{"compound": "MgZnO2", "space_group": "P3m1", "method": "DFT (PBEsol)", "cell length a [Å]": 3.265, "cell length c [Å]": 15.42, "ρ_calc [g cm⁻³]": 4.259, "mean nearest-neighbour distance [Å]": 1.973}
{"compound": "TiWO5", "space_group": "I4mm", "method": "r2SCAN meta-GGA", "cell length a [Å]": 5.144, "cell length c [Å]": 9.217, "ρ_calc [g cm⁻³]": 4.244, "mean nearest-neighbour distance [Å]": 1.849}
{"compound": "HAuO2", "space_group": "Pmn2_1, No. 31", "system": "at a pressure of 10 GPa", "method": "DFT (PBE)", "cell length a [Å]": 3.532, "b-axis length [Å]": 4.243, "cell length c [Å]": 5.135, "ρ_calc [g cm⁻³]": 9.925, "mean nearest-neighbour distance [Å]": 1.402, "mean bond length between the Au site and its 6 nearest neighbours [Å]": 2.175}
{"compound": "YReOs2Si2", "space_group": "Cmmm", "system": "at 4.5 GPa", "method": "DFT (PBE)", "cell length a [Å]": 5.529, "b-axis length [Å]": 9.188, "cell length c [Å]": 3.823, "ρ_calc [g cm⁻³]": 12.17, "mean nearest-neighbour distance [Å]": 2.557, "minimum first-shell distance around Os [Å]": 2.463}
{"compound": "GeSi2O6", "space_group": "C222, No. 21", "method": "DFT (PBEsol)", "cell length a [Å]": 5.140, "b-axis length [Å]": 9.043, "cell length c [Å]": 5.664, "ρ_calc [g cm⁻³]": 2.836, "mean nearest-neighbour distance [Å]": 1.629, "minimum first-shell distance around Ge [Å]": 1.733}
{"compound": "germanium phosphide", "system": "2D slab", "method": "DFT (PBEsol)", "cell length a [Å]": 3.616, "b-axis length [Å]": 21.16, "mean nearest-neighbour distance [Å]": 2.346, "vertical distance between the top and bottom atoms [Å]": 4.958}
{"compound": "Ba3ZrTi2O9", "space_group": "Amm2, No. 38", "system": "+2% biaxial strain parallel to (001)", "method": "r2SCAN meta-GGA", "cell length a [Å]": 4.162, "b-axis length [Å]": 5.863, "cell length c [Å]": 17.09, "ρ_calc [g cm⁻³]": 5.918, "mean nearest-neighbour distance [Å]": 2.141, "minimum first-shell distance around Ti [Å]": 1.881}
{"compound": "ZrGe2SiO8", "space_group": "C2, No. 5", "system": "+3% biaxial strain parallel to (001)", "method": "DFT (PBEsol)", "cell length a [Å]": 7.627, "b-axis length [Å]": 7.568, "cell length c [Å]": 7.494, "ρ_calc [g cm⁻³]": 3.014, "mean nearest-neighbour distance [Å]": 1.712, "minimum first-shell distance around Ge [Å]": 1.737}